Simulation summary

When a neutral Cu interstitial in Ga2AlBAs4 (Cm) (48-atom cell, from the pure elements) is calculated with MACE-MPA-0 (machine-learned potential), the ΔE$_f$ is 0.88 eV. We ran PET-OMat-S+D3(BJ) (machine-learned potential) on a neutral V$_{Te}$ center in a sheet of GaInSTe (36-atom cell, from the pure elements) and found that its ΔE$_f$ is 2.01 eV. When a neutral Si vacancy (site 2 of 2) in Pt2Pd4GeSi2 (P1) (27-atom cell, from the pure elements) is calculated with HSE (remark: doubtful: it includes the strain energy of another functional's geometry), the ΔE$_f$ is 3.24 eV. When a neutral V$_{Al}$ center in Al$_2$Fe$_3$Si (#194) (36-atom cell, from the pure elements) is calculated with r²SCAN, the ΔE$_f$ is 2.66 eV. When a neutral V$_{Sr}$ center in SrAsH (#11) (48-atom cell, from the pure elements) is calculated with DFT-LDA (remark: doubtful: it includes the strain energy of another functional's geometry), the ΔE$_f$ is 4.89 eV. When a neutral H$_{i}$ center in In$_5$P$_2$As$_2$Sb (#8) (30-atom cell, from the pure elements) is calculated with OFR2 (remark: doubtful: it includes the strain energy of another functional's geometry), the ΔE$_f$ is 1.38 eV. When a neutral V$_{Sr}$ center (next to 3 Ba, 7 Ca and 2 Sr) in Ca$_4$Sr$_3$Ba$_2$ (#12) (36-atom cell, from the pure elements) is calculated with optPBE-vdW (remark: doubtful: it includes the strain energy of another functional's geometry), the ΔE$_f$ is 1.05 eV. When a neutral Te-on-Nb antisite in 2H-NbTe2 (P63/mmc) (24-atom cell, Te-rich) is calculated with r2SCAN+rVV10 (remark: doubtful: it includes the strain energy of another functional's geometry), the ΔE$_f$ is 1.42 eV. We ran r²SCAN on a neutral V$_{Pd}$ center (site 4 of 5) in Pd$_{14}$MnW (#123) (32-atom cell, from the pure elements) and found that its ΔE$_f$ is 1.35 eV. We ran HSE on a neutral B interstitial in Au5Ag (Amm2) (36-atom cell, Ag-rich) (remark: doubtful: it includes the strain energy of another functional's geometry) and found that its ΔE$_f$ is 1.47 eV. When a neutral La$_{Pd}$ center (site 1 of 3) in InZn$_3$Pd$_4$La$_2$ (#115) (30-atom cell, from the pure elements) is calculated with r2SCAN+SOC (remark: doubtful: it includes the strain energy of another functional's geometry), the ΔE$_f$ is 2.07 eV. When a neutral Zn$_{La}$ center in Ga$_4$Zn$_3$PtLa$_2$ (#115) (30-atom cell, from the pure elements) is calculated with r²SCAN, the ΔE$_f$ is 3.79 eV.